Simulation summary

LAK on r²SCAN geometries predicts that a Zn atom (neighbours O at 1.86, 1.91, 2.05 and 2.06 Å; nearest metal Zn at 2.71 Å; 4.7 Å from the defect) at an O vacancy (charge +1; the missing O was bonded to 4 Zn; nearest metals Zn at 1.7 Å, Zn at 2.0 Å, Zn at 2.4 Å, Zn at 2.5 Å and Zn at 3.4 Å) in amorphous indium-zinc oxide (1:3 In:Zn) (remark: not checked against measurements; a learned potential made the glass; the isotropic part lacks core polarization; this form is never the stable one in HSE06) has an isotropic ⁶⁷Zn hyperfine coupling of 18.8 MHz, a principal ⁶⁷Zn hyperfine value (smallest in size) of 17.7 MHz, a principal ⁶⁷Zn hyperfine value (middle in size) of 18.0 MHz and a principal ⁶⁷Zn hyperfine value (largest in size) of 20.6 MHz.
LAK on r²SCAN geometries gives a Zn atom (neighbours O at 1.93, 2.03, 2.03 and 2.05 Å; nearest metal Ga at 2.73 Å; 4.69 Å from the defect) at an O vacancy (charge +1; the missing O was bonded to 1 In, 1 Ga and 2 Zn; nearest metals Ga at 1.6 Å, Zn at 1.8 Å, In at 2.6 Å, Zn at 2.8 Å and Ga at 3.4 Å) in amorphous mixed oxide of indium, gallium and zinc in the atomic proportions 1:3:2 (remark: not checked against measurements; a learned potential made the glass; the isotropic part lacks core polarization; this form is never the stable one in HSE06) an isotropic ⁶⁷Zn hyperfine coupling of 10.6 MHz, a principal ⁶⁷Zn hyperfine value (smallest in size) of 9.5 MHz, a principal ⁶⁷Zn hyperfine value (middle in size) of 10.0 MHz and a principal ⁶⁷Zn hyperfine value (largest in size) of 12.4 MHz.
r²SCAN predicts that a Zn atom (neighbours O at 1.94, 1.94, 2.02 and 2.13 Å; H at 1.73 Å; nearest metal Zn at 2.66 Å; 1.73 Å from the defect) at interstitial H (charge 0; as H on metal; nearest metals Zn at 1.7 Å, In at 2.7 Å, In at 2.7 Å, In at 2.8 Å and In at 3.0 Å) in amorphous mixed oxide of indium, gallium and zinc in the atomic proportions 4:1:1 (remark: a learned potential made the glass; the isotropic part lacks core polarization; this form is never the stable one in HSE06) has an isotropic ⁶⁷Zn hyperfine coupling of -79.9 MHz, a principal ⁶⁷Zn hyperfine value (smallest in size) of -65.5 MHz, a principal ⁶⁷Zn hyperfine value (middle in size) of -76.6 MHz and a principal ⁶⁷Zn hyperfine value (largest in size) of -97.7 MHz.
r²SCAN gives a Zn atom (neighbours O at 1.92, 1.95, 2.07 and 2.12 Å; H at 1.79 Å; nearest metal In at 3.12 Å; 1.79 Å from the defect) at interstitial H (charge 0; as H on metal; nearest metals Zn at 1.7 Å, Zn at 1.8 Å, Zn at 3.0 Å, In at 3.6 Å and In at 3.7 Å) in amorphous mixed oxide of indium, gallium and zinc in the atomic proportions 3:1:2 (remark: a learned potential made the glass; the structure isn't a minimum in HSE06; the isotropic part lacks core polarization; this form is never the stable one in HSE06) an isotropic ⁶⁷Zn hyperfine coupling of -68.0 MHz, a principal ⁶⁷Zn hyperfine value (smallest in size) of -48.0 MHz, a principal ⁶⁷Zn hyperfine value (middle in size) of -68.0 MHz and a principal ⁶⁷Zn hyperfine value (largest in size) of -87.0 MHz.
r²SCAN gives a Zn atom (neighbours O at 1.95, 2.02, 2.06 and 2.08 Å; H at 1.74 Å; nearest metal Ga at 2.79 Å; 1.74 Å from the defect) at interstitial H (charge 0; as H on metal; nearest metals Zn at 1.7 Å, Zn at 1.8 Å, Zn at 2.1 Å, Ga at 3.3 Å and Ga at 3.5 Å) in amorphous gallium-zinc oxide (2:1 Ga:Zn) (remark: a learned potential made the glass; the isotropic part lacks core polarization; this form is never the stable one in HSE06) an isotropic ⁶⁷Zn hyperfine coupling of -60.5 MHz, a principal ⁶⁷Zn hyperfine value (smallest in size) of -48.2 MHz, a principal ⁶⁷Zn hyperfine value (middle in size) of -55.3 MHz and a principal ⁶⁷Zn hyperfine value (largest in size) of -77.9 MHz.
LAK on r²SCAN geometries predicts that a Zn atom (neighbours O at 1.94, 1.96, 2.00 and 2.09 Å; nearest metal Ga at 2.86 Å; 4.67 Å from the defect) at an O vacancy holding one H (charge 0; as H on metal; the missing O was bonded to 1 Ga and 3 Zn; nearest metals Ga at 1.7 Å, Zn at 2.1 Å, Zn at 2.1 Å, Zn at 2.5 Å and Ga at 3.2 Å) in amorphous gallium-zinc oxide (1:5 Ga:Zn) (remark: not checked against measurements; a learned potential made the glass; the isotropic part lacks core polarization; this form is never the stable one in HSE06) has an isotropic ⁶⁷Zn hyperfine coupling of 5.1 MHz, a principal ⁶⁷Zn hyperfine value (smallest in size) of 4.6 MHz, a principal ⁶⁷Zn hyperfine value (middle in size) of 4.8 MHz and a principal ⁶⁷Zn hyperfine value (largest in size) of 6.0 MHz.
LAK on r²SCAN geometries gives a Zn atom (neighbours O at 1.94, 1.95, 2.01 and 2.09 Å; nearest metal Zn at 2.85 Å; 4.9 Å from the defect) at an O vacancy (charge +1; the missing O was bonded to 1 Ga and 2 Zn; nearest metals Ga at 1.9 Å, Zn at 2.2 Å, Zn at 2.3 Å, Zn at 3.3 Å and Zn at 3.4 Å) in amorphous Ga-Zn oxide (Ga:Zn = 1:2) (remark: not checked against measurements; a learned potential made the glass; the isotropic part lacks core polarization; this form is never the stable one in HSE06) an isotropic ⁶⁷Zn hyperfine coupling of 15.0 MHz, a principal ⁶⁷Zn hyperfine value (smallest in size) of 14.0 MHz, a principal ⁶⁷Zn hyperfine value (middle in size) of 14.4 MHz and a principal ⁶⁷Zn hyperfine value (largest in size) of 16.7 MHz.
r²SCAN predicts that a Zn atom (neighbours O at 1.87, 1.91 and 1.96 Å; nearest metal Ga at 3.02 Å; 2.51 Å from the defect) at an O vacancy holding one H (charge 0; as H on metal; the missing O was bonded to 2 Ga and 1 Zn; nearest metals Ga at 1.9 Å, Zn at 2.5 Å, Ga at 2.7 Å, Zn at 3.1 Å and Zn at 3.2 Å) in amorphous mixed oxide of indium, gallium and zinc in the atomic proportions 1:1:2 (remark: not checked against measurements; a learned potential made the glass; the isotropic part lacks core polarization; this form is never the stable one in HSE06) has an isotropic ⁶⁷Zn hyperfine coupling of 21.9 MHz, a principal ⁶⁷Zn hyperfine value (smallest in size) of 18.5 MHz, a principal ⁶⁷Zn hyperfine value (middle in size) of 20.1 MHz and a principal ⁶⁷Zn hyperfine value (largest in size) of 27.0 MHz.
r²SCAN gives a Zn atom (neighbours O at 1.90, 1.90 and 2.02 Å; nearest metal Zn at 3.00 Å; 1.75 Å from the defect) at an O vacancy (charge +1; the missing O was bonded to 2 In, 1 Ga and 1 Zn; nearest metals Zn at 1.8 Å, In at 2.0 Å, Ga at 2.1 Å, In at 3.1 Å and Ga at 3.6 Å) in amorphous InGaZnO₄ cooled from the melt at 3 K/ps (remark: not checked against measurements; a learned potential made the glass; it may ionize in a larger cell; the isotropic part lacks core polarization; this form is never the stable one in HSE06) an isotropic ⁶⁷Zn hyperfine coupling of 85.0 MHz, a principal ⁶⁷Zn hyperfine value (smallest in size) of 74.0 MHz, a principal ⁶⁷Zn hyperfine value (middle in size) of 82.0 MHz and a principal ⁶⁷Zn hyperfine value (largest in size) of 97.0 MHz.
r²SCAN gives a Zn atom (neighbours O at 1.90, 1.92 and 1.96 Å; nearest metal In at 2.86 Å; 3.41 Å from the defect) at an O vacancy holding one H (charge 0; as H on metal; the missing O was bonded to 4 Zn; nearest metals Zn at 1.7 Å, Zn at 1.8 Å, Zn at 2.3 Å, Zn at 3.2 Å and Zn at 3.4 Å) in amorphous indium-zinc oxide (1:2 In:Zn) (remark: not checked against measurements; a learned potential made the glass; the isotropic part lacks core polarization; this form is never the stable one in HSE06) an isotropic ⁶⁷Zn hyperfine coupling of -22.7 MHz, a principal ⁶⁷Zn hyperfine value (smallest in size) of -20.6 MHz, a principal ⁶⁷Zn hyperfine value (middle in size) of -20.7 MHz and a principal ⁶⁷Zn hyperfine value (largest in size) of -26.7 MHz.
r²SCAN predicts that a Zn atom (neighbours O at 1.92, 2.01, 2.05 and 2.14 Å; nearest metal Ga at 2.82 Å; 1.84 Å from the defect) at an O vacancy (charge +1; the missing O was bonded to 1 In and 2 Zn; nearest metals Zn at 1.8 Å, In at 1.8 Å, Zn at 1.9 Å, Ga at 3.5 Å and Ga at 3.7 Å) in amorphous mixed oxide of indium, gallium and zinc in the atomic proportions 1:2:1 (remark: not checked against measurements; a learned potential made the glass; the isotropic part lacks core polarization; this form is never the stable one in HSE06) has an isotropic ⁶⁷Zn hyperfine coupling of 53.3 MHz, a principal ⁶⁷Zn hyperfine value (smallest in size) of 48.7 MHz, a principal ⁶⁷Zn hyperfine value (middle in size) of 51.2 MHz and a principal ⁶⁷Zn hyperfine value (largest in size) of 59.9 MHz.
HSE06 on r²SCAN geometries gives the metal with the most spin at an O vacancy holding one H (charge 0; with one electron trapped on metals) in amorphous mixed oxide of indium, gallium and zinc in the atomic proportions 1:3:6 (remark: not checked against measurements; a learned potential made the glass; the isotropic part lacks core polarization; such forms are almost never the stable ones; most sites may ionize in a larger cell) an isotropic ⁶⁷Zn hyperfine coupling (mean over 5 sites where that is Zn) of 374 MHz, an isotropic ⁶⁷Zn hyperfine coupling (lowest of 5 sites where that is Zn) of 270 MHz, an isotropic ⁶⁷Zn hyperfine coupling (highest of 5 sites where that is Zn) of 474 MHz and a scatter (1σ) of the isotropic ⁶⁷Zn hyperfine coupling (over 5 sites where that is Zn) of 81 MHz.